{"compound": "clean silicon (001) 2×1 surface with SB steps of the rebonded type", "system": "reaction GeH2(g) → GeH2* (addition to dangling bonds; the Ge atom bridges the two sites) at two neighbouring rebonded atoms at a step's foot (bare Si and bare Si), 4.73 nm² slab cell", "method": "rev-vdW-DF2//r2SCAN+rVV10", "remark": "not checked against measurements; a structure isn't fully relaxed; its electronic state is in doubt; the steps were kept buckled, though a level form with spins is lower in some methods", "energy change on going from the separated reactants to the product [eV]": -3.00}
{"compound": "the reaction cymene* → cyclo[C(C(CH3)2)CHCHC(CH3)CHCH]* + H* on Ru(0001)", "system": "cymene: p-cymene", "method": "rev-vdW-DF2", "remark": "not checked against measurements", "surface reaction energy ΔE, each adsorbate in its own cell [eV]": -0.65}
{"compound": "amorphous TiO2 with 4.1 OH per nm²", "system": "reaction O-H* + Hf(OtBu)4 → O-Hf(OtBu)3* + tBuOH (Hf(OtBu)4 = tetrakis(tert-butoxo)hafnium), 1.46 nm² cell", "method": "HSE06-D3(BJ)//r2SCAN+rVV10", "remark": "not checked against measurements; one patch of a glass that a learned potential made; the path is probably at a poor site", "reaction energy from the separated reactants to the adsorbed products [eV]": -2.20, "reaction energy from the separated reactants to the separated products [eV]": -1.45, "E(separated products) − E(separated reactants), with the surface annealed [eV]": -1.56, "byproduct desorption energy, E_des [eV]": 0.75}
{"compound": "the reaction SiI* + H* → HI* + Si* on Si-terminated NiSi2(111)", "method": "r2SCAN+rVV10//rev-vdW-DF2", "remark": "not checked against measurements", "surface reaction energy ΔE, each adsorbate in its own cell [eV]": 1.20}
{"compound": "splitting of chemisorbed CH3CH into adsorbed CH2CH and a hydrogen adatom on Al-terminated Al3Ti(110)", "method": "RPBE//rev-vdW-DF2", "remark": "not checked against measurements", "surface reaction energy ΔE, each adsorbate in its own cell [eV]": 0.69}
{"compound": "the reaction cyclo[CH2CH2CH2CH2CH2CH]* → cyclo[CH2CH2CH2CH2CHCH]* + H* on W(110)", "method": "r2SCAN+rVV10//rev-vdW-DF2", "remark": "not checked against measurements", "surface reaction energy ΔE, each adsorbate in its own cell [eV]": -1.11}
{"compound": "fluorine-doped silicate glass (SiOF) with 7 at% F (Si36F8O68 supercell)", "system": "reaction Si-O + NH3 → Si-NH2 + H-O of one molecule with one Si-O bond, attack on Si bonded to 4 O, cleaving one typical 1.62 Å bond to O that bridges 2 Si at 142°", "method": "PBE0-D3(BJ) on r2SCAN+rVV10 geometries", "remark": "the same calculation in r2SCAN+rVV10 missed its lab check on reaction energies; the glass is a bond-switching model", "energy change on reaction, starting from the free gas and the gas-free glass (negative when favoured) [eV]": 0.88}
{"compound": "reaction MoI* → Mo* + I* on Mo/N-terminated β-Mo2N(001)", "method": "RPBE//rev-vdW-DF2", "remark": "this method puts whole depositions too far uphill", "surface reaction energy ΔE, each adsorbate in its own cell [eV]": -0.03}
{"compound": "reaction Ni(acac)* → Ni* + acac* on Ni(111)", "system": "acac: acetylacetonate", "method": "rev-vdW-DF2", "remark": "this method puts whole depositions too far uphill", "surface reaction energy ΔE, each adsorbate in its own cell [eV]": 0.36}
{"compound": "clean (110) facet of Mo", "system": "reaction [C5H7O2]* + Ru(tmm)(CO)3 → [C5H7O2]Ru(tmm)(CO)2* + CO (Ru(tmm)(CO)3 = tricarbonyl(trimethylenemethane)ruthenium) at a full inhibitor layer of acetylacetone (enol) (bound by Hacac → C5H7O2* + ½ H2; 3.3 per nm²), less one molecule per cell,, lateral cell area: 1.54 nm²", "method": "r2SCAN+rVV10", "remark": "not checked against measurements", "reaction energy from the separated reactants to the adsorbed products [eV]": -0.39, "reaction energy from the separated reactants to the separated products [eV]": -0.25}
{"compound": "bare Pt(111)", "system": "reaction [C6H15O3Si]* + Ru(tmm)(CO)3 → [C6H15O3Si]Ru(tmm)(CO)2* + CO (Ru(tmm)(CO)3 = tricarbonyl(trimethylenemethane)ruthenium) at a full inhibitor layer of trimethoxy(propyl)silane (bound by Si(nPr)(OMe)3 → SiC6H15O3* + ½ H2; 1.8 per nm²), 1.67 nm² cell", "method": "rev-vdW-DF2//r2SCAN+rVV10", "remark": "not checked against measurements", "reaction energy from the separated reactants to the adsorbed products [eV]": 0.97, "reaction energy from the separated reactants to the separated products [eV]": 1.17}
{"compound": "dissociation step *HCOOH → *HCO + *OH on F/Ir(111) with 11.6 F atoms per nm² already on the surface", "system": "simulation cell of 1.03 nm² in the surface plane", "method": "RPBE//rev-vdW-DF2", "remark": "not checked against measurements", "surface reaction energy ΔE, each adsorbate in its own cell [eV]": 0.63}
{"compound": "stepped Si(001)-(2×1) (rebonded SB steps, otherwise clean)", "system": "reaction H* + H* → H2(g) (recombinative desorption) at the two atoms of the upper terrace's last dimer (Ge-H and Ge-H), 4.73 nm² slab cell", "method": "r2SCAN+rVV10", "remark": "not checked against measurements; a structure isn't fully relaxed; the steps were kept buckled, though a level form with spins is lower in some methods", "reaction energy to the separated products [eV]": 1.27, "energy change of reaction up to the adsorbed products [eV]": 1.22, "E_des (product) [eV]": 0.05}
{"compound": "amorphous Si3N4 surface with 4.3 NH2 nm⁻² and 4.3 NH nm⁻²", "system": "reaction [C2H3O2]* + Mo(cht)(CO)3 → [C2H3O2]Mo(cht)(CO)2* + CO (Mo(cht)(CO)3 = tricarbonyl(cycloheptatriene)molybdenum) at a full inhibitor layer of acetic acid (bound by AcOH + NH2* → C2H3O2* + NH3; 4.3 per nm²), less one molecule per cell,, lateral cell area: 1.16 nm²", "method": "rev-vdW-DF2//r2SCAN+rVV10", "remark": "not checked against measurements; its edge-sharing tetrahedra may be unusually reactive; one patch of a glass that a learned potential made; the separated products may be too high; the slab has a lower form", "reaction energy from the separated reactants to the separated products [eV]": 1.10}
{"compound": "CH* + O* → OH* + C* on the Co(0001) surface", "method": "RPBE//rev-vdW-DF2", "remark": "not checked against measurements", "surface reaction energy ΔE, each adsorbate in its own cell [eV]": 0.68}
{"compound": "surface reaction AlH2I_ads → AlHI_ads + H_ads on NiAl(110), Al/Ni termination", "method": "optB88-vdW//rev-vdW-DF2", "remark": "this method puts whole depositions too far uphill", "surface reaction energy ΔE, each adsorbate in its own cell [eV]": -0.14}
{"compound": "amorphous SiO2 with one OH group per six Si atoms (Si36O75H6 model)", "system": "reaction Si-OH + HF → Si-F + H2O of one molecule with one Si-OH bond, for cleavage of one 1.6 Å bond chosen for its low final-state energy, with attack on Si bound to 4 O and the leaving-group O joining 1 H and 1 Si at 118°", "method": "r2SCAN+rVV10", "remark": "this method missed its lab check on reaction energies; the glass is a bond-switching model", "net reaction energy (zero at infinitely separated molecule and glass, byproduct evolved as free gas, exothermic negative) [eV]": -0.38}
{"compound": "reaction TaCp(CO)* → Ta(CO)* + (Cp)* on Si-terminated TaSi2(10-12)", "method": "optB88-vdW//rev-vdW-DF2", "remark": "this method puts whole depositions too far uphill; the surface itself rearranges", "surface reaction energy ΔE, each adsorbate in its own cell [eV]": 1.54}
{"compound": "Al(CH2CHCH2)–N(CH3)2 bond cleavage in adsorbed Al(CH2CHCH2)(N(CH3)2), leaving Al(CH2CHCH2)* and N(CH3)2*, on the Al/Ir-terminated (110) surface of IrAl", "method": "r2SCAN+rVV10//rev-vdW-DF2", "remark": "this method puts whole depositions too far uphill", "surface reaction energy ΔE, each adsorbate in its own cell [eV]": 0.58}
{"compound": "conversion of adsorbed AlH(CH3)2Cl and adsorbed RhCl2 into adsorbed AlH(CH3)Cl and adsorbed Rh(CH3)Cl2 on Al/Rh-terminated RhAl(110)", "method": "rev-vdW-DF2", "remark": "this method puts whole depositions too far uphill; a bond is so stretched that an adsorbate may be little more than its pieces", "surface reaction energy ΔE, each adsorbate in its own cell [eV]": 0.10}
{"compound": "loss of one I atom from adsorbed AlCl3I to the surface, forming AlCl3* and I*, on Al-terminated CuAl2(001) (θ phase)", "method": "optB88-vdW//rev-vdW-DF2", "remark": "this method puts whole depositions too far uphill", "surface reaction energy ΔE, each adsorbate in its own cell [eV]": -0.17}
{"compound": "surface reaction HCO_ads → CO_ads + H_ads on TiN(100), N/Ti termination", "method": "RPBE//rev-vdW-DF2", "remark": "not checked against measurements", "surface reaction energy ΔE, each adsorbate in its own cell [eV]": 0.03}
{"compound": "a-SiO2 slab with 4.1 surface OH per nm²", "system": "reaction [CHO2]* + Hf(NMe2)4 → NMe2* + [CHO2]Hf(NMe2)3 (Hf(NMe2)4 = tetrakis(dimethylamido)hafnium) at a full inhibitor layer of HCOOH (bound by HCOOH + OH* → CHO2* + H2O; 4.1 per nm²), lateral cell area: 1.45 nm²", "method": "HSE06-D3(BJ)//r2SCAN+rVV10", "remark": "not checked against measurements; one patch of a glass that a learned potential made; the slab has a lower form", "reaction energy from the separated reactants to the adsorbed products [eV]": -1.70, "reaction energy from the separated reactants to the separated products [eV]": -1.07}
{"compound": "amorphous HfO2 with 6.7 OH per nm²", "system": "reaction [C4H10O3Si]H* + HfCp(NMe2)3 → [C4H10O3Si]Hf(C5H5)(NMe2)2* + HNMe2 (HfCp(NMe2)3 = (cyclopentadienyl)tris(dimethylamido)hafnium) at a full inhibitor layer of butyltrihydroxysilane (bound by Si(nBu)(OH)3 + OH* → SiC4H11O3* + H2O; 4.2 per nm²), 1.19 nm² cell", "method": "rev-vdW-DF2//r2SCAN+rVV10", "remark": "not checked against measurements; one patch of a glass that a learned potential made; the reference layer relaxed to a lower form; the separated products may be too high", "reaction energy from the separated reactants to the separated products [eV]": -0.44}